Calculated properties

Mg2MnSe3 (magnesium manganese selenide) (C2/m, #12), +1% biaxial strain in the (100) plane by PET-OMat-S (machine-learned potential) → average volume per atom 21 A^3/atom
γ-Sn3N4 by HSE06@PBE → calculated Eg 1.5 eV [experiment: band gap = 1.55 eV (γ, spinel)]
Lu2Mn2O7 (Fd-3m) by DFT-PBEsol (remark: doubtful) → hole conductivity effective mass (directional harmonic mean) 1.793 m_0
SnSb2S2Te2, nanosheet, +1% biaxial strain in its plane by PET-OMAD-S (machine-learned potential) (remark: without LO-TO splitting) → highest Γ-point phonon frequency 231 cm⁻¹
RuCo2NiSi8 (R3m), at 7.5 GPa by DFT-PBEsol → average volume per atom 13 A^3/atom
MoVS4 (molybdenum vanadium sulfide) (P-6m2, #187), +2% biaxial strain in the (0001) plane by PBE+D3(BJ) → cell parameter a 3.206 Å, unit-cell edge length c 11.74 Å, density ρ 4.372 g/cm^3, average nearest-neighbor distance ⟨dNN⟩ 2.385 Å, distance from vanadium to the closest atom in its first coordination shell 2.360 Å, distance from V to its farthest first-shell neighbor 2.360 Å
TaVCrC (P-3m1) by DFT-PBE → average DOS within approximately ±0.2 eV of the Fermi level 0.715 states/eV per atom
CdPbTe2 (cadmium lead telluride) (P3m1, #156) by DFT-HSE06 → calculated Eg 1.2 eV
AlB3N4 (Imm2, #44), at 0.5 GPa by GFN1-xTB (tight binding) (remark: doubtful: it relaxed to a cell whose proportions differ from the given one's by over 8%) → average volume per atom 11 A^3/atom
CoPdNi2Si8 (cobalt palladium nickel silicide) (Cm, #8), +1.6% biaxial strain in the (001) plane, other dimensions held by DFT-r2SCAN → average nearest-neighbor distance ⟨dNN⟩ 2.341 Å, distance from palladium to the closest atom in its first coordination shell 2.458 Å, distance from Pd to its farthest first-shell neighbor 2.519 Å
Hf2Ti2S4TeSe3, sheet, -0.75% uniaxial strain along a shortest lattice vector by DFT-PBEsol (remark: doubtful) → vacuum work function 5.4 eV
ZrTiO4 (zirconium titanium oxide) (I-4m2, #119) by MACE-MPA-0+D3(BJ) (machine-learned potential) → average volume per atom 13 A^3/atom
SnSi2 (tin silicide) (I4/mmm, #139) by DFT-r2SCAN → average DOS within approximately ±0.2 eV of the Fermi level 0.450 states/eV per atom, relative total energy (Cm phase taken as zero) 413.7 meV atom⁻¹
Sc2InAl2N5 (scandium indium aluminum nitride) (R-3m, #166), +3% biaxial strain in the (0001) plane by DFT-PBEsol → hole conductivity effective mass (directional harmonic mean) 0.606 m_0, strain energy per atom 27.89 meV atom⁻¹, avg. in-plane stress (+ = tension) 13.92 GPa
Cd4S3Se (Pmm2, #25), +0.8% biaxial strain in the (001) plane by DFT-PBE → distance from Cd to its farthest first-shell neighbor 2.673 Å, out-of-plane strain normal to (001) -1.131 %
HgZnS2 (mercury zinc sulfide) (Cm, #8), -0.8% biaxial strain in the (001) plane by DFT-PBE → average volume per atom 23 A^3/atom
MnK2P2O7 (P-42_1m, #113) by DFT-r2SCAN → net magnetization 0.0 μB per atom
intermetallic CoMn (P-6m2, #187) by LAK → average DOS within approximately ±0.2 eV of the Fermi level 1.270 states/eV per atom, avg. Fermi velocity vF 3.166 10⁵ m/s
intermetallic Ag5CuSn2 (Pm, #6) by MACE-MPA-0 (machine-learned potential) → ΔHf 0.0 eV per atom
B1 TaC, +0.75% biaxial strain in the (110) plane by DFT (LDA) → average DOS within approximately ±0.2 eV of the Fermi level 0.317 states/eV per atom, avg. Fermi velocity vF 9.409 10⁵ m/s
MnS (manganese sulfide) (Cmc2_1, #36), +4.5% shear strain between [100] and [010] by DFT-PBEsol → highest spin magnetic moment among all atomic sites 3.876 μB, strain energy per atom 1.492 meV atom⁻¹, shear component of the stress tensor 0.552 GPa [experiment: unstrained MnS (α, Fm-3m): ordered moment = 5 μB (for Mn, low temperature, neutron diffraction)]
TaMoSe4 (tantalum molybdenum selenide) (P-6m2, #187) by rev-vdW-DF2 → average volume per atom 22 A^3/atom
MgCu2TiO4 (C2/m), +3% biaxial strain in the (100) plane, other dimensions held by DFT-PBE → electron effective mass m* 1.03 m_0
AgMg2GaSe4 (Pmn21), +2.4% biaxial strain in the (010) plane by DFT-PBEsol → electron effective mass m* 0.13 m_0